First-principles data

La5Lu3O12 in Pm
functional: DFT (r2SCAN)
mean bond length at the La site for 6-fold coordination: 2.463 Å
mean bond length at the Lu site for 6-fold coordination: 2.350 Å